Computed values

Formula & Symmetry & Theory & Remark & Result \\
\hline
SiTe$_2$ & I$\bar{4}$2d, #122 & r²SCAN+SOC & The undoped crystal's own electrons and holes change the coefficient by 10 μV/K or more up to 10¹⁸ per cm³ at 900 K, and the second set's often at heavier doping and lower temperature too. Those values hang on the gap, and on giving electrons and holes the same relaxation time. r2SCAN usually makes a gap too narrow. HSE06 gives these bands a gap of 1.35 eV & a-axis electrical conductivity per relaxation time σ/τ of the undoped material at 600 K 0.00017 ×10¹⁸ per Ω m s; a-axis electrical conductivity per relaxation time σ/τ of the undoped material at 900 K 0.0095 ×10¹⁸ per Ω m s; intrinsic c-axis conductivity per unit relaxation time (σ$_c$/τ) at T = 600 K 0.00023 ×10¹⁸ per Ω m s; intrinsic c-axis conductivity per unit relaxation time (σ$_c$/τ) at T = 900 K 0.011 ×10¹⁸ per Ω m s \\
RbAuBr3 & C2/m & r²SCAN+SOC & The undoped crystal's own electrons and holes change the coefficient by 10 μV/K or more up to 10¹⁹ per cm³ at 600 K and up to 10²⁰ at 900 K, and the second set's often at heavier doping and lower temperature too. Those values, of which some even have their sign reversed, hang on the gap, and on giving electrons and holes the same relaxation time. r2SCAN usually makes a gap too narrow. HSE06 gives these bands a gap of 0.76 eV & largest principal value of the undoped σ/τ tensor at 300 K 0.0043 ×10¹⁸ per Ω m s; largest principal value of the undoped σ/τ tensor at 600 K 0.51 ×10¹⁸ per Ω m s; largest principal value of the undoped σ/τ tensor at 900 K 3.0 ×10¹⁸ per Ω m s; second-largest principal value of intrinsic σ/τ at 300 K 0.0029 ×10¹⁸ per Ω m s; second-largest principal value of intrinsic σ/τ at 600 K 0.30 ×10¹⁸ per Ω m s; second-largest principal value of intrinsic σ/τ at 900 K 1.7 ×10¹⁸ per Ω m s \\
Td-WTe$_2$ & - & r²SCAN+SOC & The undoped crystal's own electrons and holes change the coefficient by 10 μV/K or more up to 10²⁰ per cm³ at 300 K, up to 10²¹ at 600 K and up to 10²¹ at 900 K, and the second set's often at heavier doping and lower temperature too. Those values, of which some even have their sign reversed, hang on the overlap, and on giving electrons and holes the same relaxation time. r2SCAN can close a real gap. HSE06 gives these bands no gap & intrinsic σ/τ at 300 K 8.1 ×10¹⁸ per Ω m s; intrinsic σ/τ at 600 K 13 ×10¹⁸ per Ω m s; intrinsic σ/τ at 900 K 20 ×10¹⁸ per Ω m s \\
ZrPdSi & Pnma, #62 & r²SCAN+SOC & The undoped crystal's own electrons and holes change the coefficient by 10 μV/K or more up to 10²¹ per cm³ at 300 K, up to 10²¹ at 600 K and up to 10²¹ at 900 K, and the second set's often at heavier doping and lower temperature too. Those values, of which some even have their sign reversed, hang on the overlap, and on giving electrons and holes the same relaxation time. HSE06 gives these bands no gap & intrinsic σ/τ at 300 K 22 ×10¹⁸ per Ω m s; intrinsic σ/τ at 600 K 27 ×10¹⁸ per Ω m s; intrinsic σ/τ at 900 K 34 ×10¹⁸ per Ω m s \\